First-principles data

Formula  System  Functional  Remark  Calculated mean energy of the 2nd-lowest majority-channel V d in-gap level relative to the valence band top [eV]  Calculated bottom of the second-lowest majority-spin V d level in the gap (above the valence band edge) [eV]  Calculated top of the second-lowest majority-spin V d level in the gap (above the valence band edge) [eV]  Filling of the second-lowest in-gap V d level (majority spin) [%]  Share on V of the second-lowest majority-spin V d level in the gap [%]
V-doped 4H-SiC (P6₃mc, 1.56% of Si sites substituted, 7.6×10²⁰ cm⁻³)  ordered array of neutral impurities on quasi-cubic (k) sites, 4 nearest-neighbor C, pure host's r2SCAN lattice, local symmetry C_1h, spin-orbit coupling neglected  r2SCAN  not checked against measurements; another form is close in energy, and other methods may prefer it  1.78  1.74  1.81  0.0  84